Computed values

Compound  Symmetry  Case  Method  Remark  Result
Mg4CuO5  I4/mmm  Sb substituting for Cu, 1 in 5  r2SCAN+D3(BJ)  doubtful: it includes the strain energy of another functional's geometry  substitution energy 0.09 eV
Ta2Mo  P4/mmm  -  DFT (PBEsol)  -  calculated VBM–CBM gap 0.00 eV
Ga6Te5Se  Cm  2D sheet, number of layers: 1  r2SCAN+D4  doubtful  ionisation energy 5.25 eV
Cd4ZnTe5  I-4  (100) surface, 15.2 Å film  r2SCAN+D4  -  ionisation energy 5.35 eV
ScInAl6N8  P3m1  neutral Vac(N) center (site 6 of 8), 64-atom supercell, referenced to the pure elements  DFT (PBEsol)  -  ΔEf 5.09 eV
CuBiSeTe  -  2D sheet  DFT (PBEsol)  -  ionisation energy 4.95 eV
MgCdZn2O4  P-42m  neutral Cd(Zn) center, supercell of 32 atoms  DFT (r2SCAN)  -  calculated max. energy gap near EF 1.215 eV; calculated HOMO-LUMO energy gap ΔEHL 1.215 eV
Zr  Fm-3m  (110) surface, 7.9 Å film  PBEsol+SOC  -  density of states within about 0.2 eV of the Fermi energy 1.522 states/eV per atom
TaPt  P4/nmm  -  DFT (PBEsol)  -  density of states within about 0.2 eV of the Fermi energy 0.473 states/eV per atom; average band velocity magnitude at EF 5.170 10⁵ m/s; VRH shear modulus G 88.97 GPa; E_Hill 239.0 GPa; single-crystal elastic constant C11 313.3 GPa; single-crystal elastic constant C12 262.7 GPa
(010)-oriented AgGe2As3 surface  Cc  18.3-Å-thick slab  DFT (PBEsol)  -  surface energy 0.58 J m-2
Au2Ga5  -  (001)-oriented film, ~10 Å thick, indexed on the ordered crystal's axes, outermost Au replaced by Ag  DFT (PBEsol)  -  density of states within about 0.2 eV of the Fermi energy 0.356 states/eV per atom
Ba3CaS4  Cmmm  -  DFT (PBEsol)  -  E_form -2.11 eV/atom
CaWO4  C2/c  Sb(W) center, 1 of 4 replaced  PBE0  -  calculated max. energy gap near EF 4.689 eV; calculated HOMO-LUMO energy gap ΔEHL 0.000 eV; net spin magnetic moment per cell 1 μB; maximum spin magnetic moment on a single atom 0.256 μB
Pt3Ni4  R-3m  -  PET-OMat-S (machine-learned potential)  -  lowest zone-center optical phonon frequency (negative if imaginary) 33.90 1/cm
Ti3Al  P63/mmc  (10-10) surface, 14.8 Å film  DFT (LDA)  doubtful: it includes the strain energy of another functional's geometry  surface energy 2.33 J m-2
TiSi2  C2/c  Mn substituting for Ti, 1 in 10  DFT (r2SCAN)  -  cell parameter a 3.524 Å; lattice parameter b 13.45 Å; unit-cell edge length c 3.565 Å; ⟨dNN⟩ (dopant site, 10-fold coordination) 2.624 Å; change in cell volume per atom -0.570 %
(11-20)-oriented B5PAs3Sb surface  R3m  3.4-Å-thick slab  MS-PBEl  -  E_vac − E_CBM 3.98 eV
(10-10)-oriented V2Fe3Si surface  P6_3/mmc  12.0-Å-thick slab  DFT (PBEsol)  doubtful  surface energy 3.16 J m-2
BaSr2Ti3O9  P4/mmm  N substituting for O (site 4 of 4), 11.1% N  DFT (LDA)  doubtful: the cell's symmetry or starting geometry may have kept it from a lower structure  calculated max. energy gap near EF 0.635 eV; calculated HOMO-LUMO energy gap ΔEHL 0.000 eV
Au4Cu2Li3  C2/m  -  r2SCAN+SOC  -  E_form -0.33 eV/atom
(110)-oriented Cs3Au2Br surface  P4/mmm  11.9-Å-thick slab  DFT (r2SCAN)  -  ionisation energy 4.05 eV
LaPd4Hg  F-43m  -  HSEsol  -  calculated VBM–CBM gap 0.00 eV
InGa3As3Sb  Pm  neutral Sb(As) center (next to 3 Ga and 1 In), 32-atom supercell, referenced to the pure elements  rev-vdW-DF2  doubtful: it includes the strain energy of another functional's geometry  ΔEf 0.45 eV
(110)-oriented BaCa4Zn surface  P4/mmm  10.8-Å-thick slab  DFT (LDA)  -  electron work function 2.79 eV